{"formula": "monoclinic hafnia", "case": "substitutional calcium impurity at the hafnium site adjacent to an oxygen-site vacancy", "xc": "DFT-HSE06", "remark": "the host may rearrange around Ca_Hf(0)", "binding energy (neutral defects, > 0 is attractive) [eV]": 6.90}
{"formula": "anatase (titania)", "case": "substitutional fluorine impurity at the oxygen site adjacent to a substitutional fluorine impurity at the oxygen site", "xc": "DFT-HSE06", "binding energy (F_O^+ + F_O^+ -> (F_O-F_O)^2+, > 0 is attractive) [eV]": -0.06}
{"formula": "α-quartz silicon dioxide", "sg": "P3221, No. 154", "case": "substitutional gallium impurity at the silicon site adjacent to interstitial sodium", "xc": "DFT-r2SCAN", "remark": "the host may rearrange around Ga_Si–Na_i(-2); Ga_Si–Na_i(-2) may not be converged; some electrons of Ga_Si–Na_i(-2) may be the host's own; the host may rearrange around Na_i(-1)", "binding energy (Ga_Si^- + Na_i^- -> (Ga_Si-Na_i)^2-, > 0 is attractive) [eV]": 0.52}
{"formula": "beta-gallium(III) oxide", "sg": "C2/m, No. 12", "case": "substitutional carbon impurity at the oxygen site adjacent to a substitutional sulfur impurity at the oxygen site", "xc": "DFT-r2SCAN", "binding energy (C_O^0 + S_O^0 -> (C_O-S_O)^0, > 0 is attractive) [eV]": 1.32}